DFT results

When the reaction HfCl4 → HfCl3* + Cl* at a full inhibitor layer of butanoic acid (bound by nPrCOOH → C4H7O2* + ½ H2; 6.3 per nm²), less one molecule per cell, on bare (0001) face of ruthenium (A = 1.57 nm² per cell) is calculated with r²SCAN+rVV10 (remark: not checked against measurements; includes a rearrangement of the surface; the inhibitors move aside, over an unknown barrier), the ΔE, separated reactants → adsorbed products is -1.99 eV. We ran r²SCAN+rVV10//rev-vdW-DF2 on the reaction Mo((CH3)3CN)2Cl2* + Si* → Mo((CH3)3CN)2Cl* + SiCl* on Mo(110) (remark: this method puts whole depositions too far uphill) and found that its energy change of the surface reaction, each species adsorbed on its own is 0.72 eV.